At the HSE06+D3(BJ) level, a sheet of ZrSnSe4 (space group Pmn21) (2 layers) shows an ionization energy of 6.36 eV.
According to WC, the (11-20) surface of hexagonal AgBa2LiP2 (space group P-6m2, #187) (4.4 Å thick) has an ionization energy of 2.61 eV.